## the 180° domain wall on (010) in polar orthorhombic (Pca21) Hf0.821Y0.089Nb0.089O2, with the tetragonal pattern reversed and the polar layers in register, which is locally Pbca, one random arrangement of 168 sites
r²SCAN+rVV10 results
remark: not checked against measurements
wall energy: -39 mJ/m²
mean barrier for the wall to move one step, held flat (with oxygen crossing the cation plane): 270 mJ/m²

## a-In–Ga–Zn–O with cation ratio In:Ga:Zn = 2:2:1, In atom (bonded to 5 O; 3.66 Å from the defect) at interstitial H (charge +1; as a hydroxyl; nearest metals Zn at 2.3 Å, Zn at 2.5 Å, In at 2.7 Å, Ga at 2.9 Å and Ga at 3.0 Å)
DFT (r2SCAN) results
remark: not checked against measurements; a learned potential made the glass; includes a lasting rearrangement of the glass; without the cell's charged background, about 0.2 eV higher per unit of positive charge; with the core hole its sign may differ
initial-state In 1s binding-energy shift (relative to its element's mean in the defect-free film): 0.09 eV
initial-state In 1s binding-energy shift (relative to the same atom without the defect): 0.30 eV

## LuNiSn (space group Pnma), r2SCAN structure, axes b < a < c
r²SCAN+SOC results
mean Fermi velocity: 5.17 ×10⁵ m/s

## pristine (001) facet of m-HfO2, surface O atom (bonded to 2 Hf; 0.3 Å below the surface's top heavy atom; one of 8 alike)
PBEsol ΔSCF on r²SCAN+rVV10 geometries results
remark: its lab check passed, but had no case like this; the surface is metastable, as it has a lower form
core-level O 1s binding energy (from the vacuum level, calibrated to one measured line): 535.28 eV
core-level O 1s binding-energy shift (relative to the substrate's own line): -0.90 eV

## reaction Rh(hfac)(CO)2* + O* → Rh(hfac)(CO)* + CO2* on Rh(111), hfac: hexafluoroacetylacetonate
harmonic transition-state theory on rev-vdW-DF2 results
remark: this method missed its lab check on barriers; the saddle is only one stage's, and another may be higher; DFT didn't follow the whole path
log10 of the forward rate constant in s⁻¹ (200 °C, per site at unit coverages): -1.6
log10 of the forward rate constant in s⁻¹ (300 °C, per site at unit coverages): 0.9
log10 of the forward rate constant in s⁻¹ (400 °C, per site at unit coverages): 2.7
log10 of the backward rate constant in s⁻¹ (300 °C, per site at unit coverages): 7.7

## gas-phase dissociative electron attachment e⁻ + LaCl2(NMe2) → LaCl2⁻ + NMe2
PBE0-D3(BJ)//ωB97X-D3(BJ) results
remark: not checked against measurements
thermochemical threshold energy at 0 K: 2.48 eV

## surface dissociation step Ti(NH2)F3* + * → Ti(NH)F3* + H* on N/Ti-terminated TiN(100)
r²SCAN+rVV10//rev-vdW-DF2 results
remark: this method puts whole depositions too far uphill
reaction energy (each species adsorbed separately): 0.75 eV

## GaP (space group F-43m), (110) antiphase boundary, translated parallel to the fault from the ideal position, 10×10²⁰ valence-band holes per cm³
DFT (r2SCAN) results
expansion normal to the fault: -0.001 Å

## alpha-Ge, iron interstitial, RTA at 300 K, q = +1, S = 3/2, n_def = 1×10²⁰ cm⁻³, without phonon–carrier scattering
HSE06 (partly with r²SCAN force constants) + T-matrix and Boltzmann transport results
remark: the same calculation in r2SCAN missed its lab check on dopants that give free carriers; leaves out scattering by the defect's spin or reorientation; rough, as its electronic state depends on the k-points; rough, as an atom is too loosely held to be harmonic
phonon frequency (below which 50% of the heat is carried): 0.99 THz
phonon mean free path (below which 50% of the heat is carried): 590 nm

## a-Ta2O5 slab with 4.7 surface OH per nm², reaction Ru(tmm)(CO)3 → Ru(tmm)(CO)2* + CO (Ru(tmm)(CO)3 = tricarbonyl(trimethylenemethane)ruthenium) at a full inhibitor layer of trimethoxy(propyl)silane (bound by Si(nPr)(OMe)3 + H* → SiC5H13O2* + CH4O; 1.6 per nm²), A = 1.27 nm² per cell
r²SCAN+rVV10 results
remark: an unconfirmed saddle; one patch of a glass that a learned potential made; the slab has a lower form
Bader charge of the reacting O atom at the transition state: -1.24 e
Bader charge of the reacting Ru atom at the transition state: 0.89 e
Bader charge of the reacting C atom at the transition state: 1.09 e

## HfSiO4 (space group I41/amd), vacancy of O, charge +1, spin 1/2, about Cs symmetry, nucleus: O with 1 Si at 1.61 Å and 2 Hf at 2.22 to 2.23 Å, 1.61 Å from the atom with the most spin
DD-PBE0 on HSE06 geometries results
remark: this charge is never the stable one
isotropic ¹⁷O hyperfine coupling a: -53.5 MHz
axial ¹⁷O hyperfine coupling b (A∥ = a + 2b): -13.6 MHz
quadrupole coupling eQVzz/h of ¹⁷O: 3.73 MHz
net spin on the atom (in its Voronoi cell): 0.085 electrons

## clean W(110), reaction HfI4 → HfI4* (between the inhibitors) at a full inhibitor layer of (dimethylamino)trimethylsilane (bound by SiMe3(NMe2) → SiC5H14N* + ½ H2; 2.0 per nm²), A = 1.48 nm² per cell
rev-vdW-DF2//r²SCAN+rVV10 results
remark: not checked against measurements; other bonds change too; the inhibitors move aside, over an unknown barrier
reaction energy (from the separated reactants to the adsorbed products): -2.44 eV

## Al,Gd-codoped t-Hf0.5Zr0.5O2 (P42/nmc) with 6.25% Al and 6.25% Gd on the cation sublattice and 3.12% of O sites vacant for charge compensation, fully relaxed, single Hf14Zr14Al2Gd2O62 SQS
hybrid DFT (HSE06) results
remark: not checked against measurements; the tetragonal cell is distorted, and is tetragonal only on average; 4f levels left out
theoretical band gap (counting any defect levels): 5.66 eV

## Ruddlesden-Popper Sr3Ti2O7 with 1 Hf for Ti in 2 formula units, stress-free, space group C2, the ideal Ruddlesden-Popper cell's axes a ≤ b
PBEsol on r²SCAN+rVV10 geometries results
remark: not checked against measurements
mean Born effective charge of Sr along a: 2.42 e
mean Born effective charge of Sr along b: 2.42 e
mean Born effective charge of Sr along c: 2.71 e
mean Born effective charge of Hf along a: 6.34 e
mean Born effective charge of Hf along b: 6.34 e
mean Born effective charge of Hf along c: 5.48 e

## hydroxylated rutile SnO2 (110) surface with terminal and bridging OH densities of 4.7 and 4.7 nm⁻² respectively, reaction O-H* + GaEt3 → O-GaEt2* + C2H6 (first ligand exchange), A = 1.29 nm² per surface cell
rev-vdW-DF2//r²SCAN+rVV10 results
remark: not checked against measurements; other bonds change too; sensitive to the slab's thickness
reaction energy (from the separated reactants to the separated products): -1.94 eV
reaction energy (from the separated reactants to the adsorbed products, before desorption): -2.13 eV
desorption energy of the gaseous product: 0.20 eV

## gaseous Sn(CF3)⁻, anion of: (trifluoromethyl)tin
ωB97M-V//ωB97X-D3(BJ) results
ground-state spin multiplicity: 3